Simulation summary

rearranged form of amorphous InGaZnO4 with OH, recoil ejection of In from the surface, kick along the outward normal to the In atom, which has 6 In-O bonds to the surface and lies 2.19 Å below the highest atom, 1.16 nm² cell at 0 K, one trajectory after a recoil of 10.3 eV / r2SCAN molecular dynamics (remark: may be off, as the trajectory didn't conserve energy well; a learned potential made the glass) / rise in potential energy 13.3 fs into the simulation 1.16 eV / rise in potential energy 26.8 fs into the simulation 2.48 eV / rise in potential energy 41.8 fs into the simulation 4.00 eV / rise in potential energy 59.8 fs into the simulation 4.98 eV / rise in potential energy 83.8 fs into the simulation 6.03 eV / rise in potential energy 116.8 fs into the simulation 6.75 eV
gas-phase ligand exchange Ir(cod)Cp + AlCl3 → Ir(cod)Cl + AlCpCl2, cod: 1,5-cyclooctadiene / collision-limit rate theory on ωB97M-V//ωB97X-D3(BJ) (remark: not checked against measurements; no saddle was found, and the real rate may be far lower; one step's saddle wasn't found in DFT) / base-10 logarithm of an upper limit to the limiting high-pressure rate constant k$_∞$ in cm³ molecule⁻¹ s⁻¹ at 100 °C -30.4 / base-10 logarithm of an upper limit to the limiting high-pressure rate constant k$_∞$ in cm³ molecule⁻¹ s⁻¹ at 200 °C -25.6 / base-10 logarithm of an upper limit to the limiting high-pressure rate constant k$_∞$ in cm³ molecule⁻¹ s⁻¹ at 300 °C -22.5 / base-10 logarithm of an upper limit to the limiting high-pressure rate constant k$_∞$ in cm³ molecule⁻¹ s⁻¹ at 400 °C -20.3
Na$_2$Si$_2$O$_5$ in the amorphous state, reaction Na-O + NH3 → Na-NH2 + H-O of one molecule with one Na-O bond, site: 2.28 Å Na–O bond (typical), attacked Na CN 5 (O), leaving O with 1 Si and 3 Na neighbours at 86°, 99° and 134° to the bond, transition state / r2SCAN+rVV10 (remark: a learned potential made the glass; other bonds change too) / imag. freq. (rest of host fixed) 205 cm-1 / separation between the Na under attack and the departing O 3.01 Å / distance between the attacked Na and the N of the molecule 2.54 Å / separation between the incoming molecule's N and the transferred H 2.35 Å / O(leaving)–H(transferred) distance 0.98 Å
Al(Me-amd)Cl adsorbed on Al-terminated NiAl(100), Me-amd: N,N'-dimethylacetamidinate / rev-vdW-DF2 / shortest bond from adsorbate Al to surface Al 2.50 Å / nearest surface Al distance from adsorbate N 1.99 Å / nearest surface Al distance from adsorbate C 2.04 Å / d_Al–N of the adsorbed species 1.96 Å / longest C-N bond length in the adsorbate 1.56 Å / d_Al–C of the adsorbed species 2.51 Å
AlCl3I adsorbed on Al/Cu-terminated θ-CuAl2(101) / rev-vdW-DF2 (remark: some starts fell apart, so it may be short-lived) / net Bader charge of the adsorbate -1.13 e / ΔΦ$_{ads}$ at an area of 1.41 nm² per adsorbate 0.54 eV / ω$_{max}$ of the adsorbate (harmonic) 501 cm-1
aqueous Si-N acid hydrolysis of Si(NH$_2$)$_3$-NH$_2$ (SiN cluster model) with H$_3$O⁺, no added explicit water, 1 mol L⁻¹ etchant, associative reaction path / ωB97M-V/SMD//B3LYP-D4 (remark: this method missed its lab check; with so few waters the separated reactants lie too high, so the etchant seems too reactive) / E$_{elec}$(RC) rel. to isolated reactants -130.9 kJ mol⁻¹ / electronic energy of the first transition state (Si–O bond formation with hydrogen transfer) with respect to the isolated reactants -75.8 kJ mol⁻¹ / electronic energy of INT (adduct) relative to infinitely separated reactants -214.1 kJ mol⁻¹ / ΔE(TS2, Si–N cleavage) relative to separated reactants -165.4 kJ mol⁻¹ / electronic energy of the exit-channel complex relative to the separated-reactant asymptote -188.8 kJ mol⁻¹
α-cristobalite SiO$_2$(101) surface with 4.9 single silanol groups per nm², O atom (in C5H15N2O3Sn; bonded to C and O) of the adsorbed product of the step O-SnMe(NMe2)2* + O3 → O-Sn(NMe2)2(OOOMe)* (earlier: SnMe(NMe2)3 binds at O-H and loses NMe2 as HNMe2), adsorption density 0.61 nm⁻² / r2SCAN ΔSCF on r2SCAN+rVV10 geometries (remark: its lab check passed, but had no case like this; the product may have lower forms) / O 1s binding energy (referenced to the vacuum level of the adsorbate-free surface, calibrated to one measured line) 539.68 eV / oxygen 1s core-electron binding energy shift (ΔCEBE) from the same level in the substrate 1.71 eV / initial-state contribution to the substrate-referenced oxygen 1s binding-energy shift 2.25 eV / final-state contribution to the O 1s core-level shift relative to the substrate peak -0.54 eV
amorphous In-Ga-Zn oxide (In:Ga:Zn = 1:2:1), Zn atom (bonded to 4 O; 3.85 Å from the defect) at an O vacancy holding two H (charge +2; as one H on metal and a hydroxyl; the missing O was bonded to 2 In, 1 Ga and 1 Zn; nearest metals Zn at 2.0 Å, In at 2.2 Å, In at 2.3 Å, Ga at 2.5 Å and In at 3.4 Å) / r2SCAN (remark: such values missed their lab check; a learned potential made the glass) / ⁶⁷Zn quadrupole coupling C_Q (eQV_zz/h) 14.7 MHz / η$_Q$ 0.85
platinum dialuminide (Fm-3m), point defect Au$_{\mathrm{Al}}$, chemical-potential range limited by precipitation of the pure elements or by vacancies forming spontaneously, without other compounds as competing phases / PBEsol on r2SCAN geometries (remark: not checked against measurements) / heat of solution of bulk gold at the Pt-rich limit 0.00 eV / heat of solution of bulk gold at the Al-rich limit 1.30 eV
Ru(acac)3 adsorbed on Ru(0001) precovered with 13.2 Al per nm², 1.59 nm² cell, acac: acetylacetonate / RPBE//rev-vdW-DF2 (remark: the same calculation in rev-vdW-DF2 missed its lab check on clean surfaces; the surface itself rearranges; the search may have missed a lower arrangement of the layer) / chemisorption or physisorption energy (negative if bound) 1.16 eV / change in adsorption energy relative to the clean surface (positive = weaker binding) 0.11 eV
2H-aluminum nitride, V$_{\mathrm{N}}$-Ca$_{\mathrm{Al}}$ complex, charge -1, spin 1/2, about C1 symmetry, nucleus: Al with 3 N at 1.88 to 1.94 Å, 3.17 Å from the atom with the most spin / HSE06 / ∫(ρ↑ − ρ↓) dV over the atom's Voronoi cell 0.127 electrons / N$_s$↑ − N$_s$↓ in the atom's PAW sphere 0.013 electrons / integrated p spin density inside the atomic PAW sphere 0.023 electrons / N$_d$↑ − N$_d$↓ in the atom's PAW sphere 0.008 electrons
diamond cubic silicon (Fd-3m), Te$_{\mathrm{Si}}$-Sn$_{\mathrm{Si}}$ complex, charge +1, spin 1/2, about C3v symmetry, nucleus: Si with 4 Si at 2.35 to 2.36 Å, 5.74 Å from the atom with the most spin, mean of 3 alike / DD-PBE0 on HSE06 geometries (remark: probably depends on the cell's size) / ∫(ρ↑ − ρ↓) dV over the atom's Voronoi cell 0.004 electrons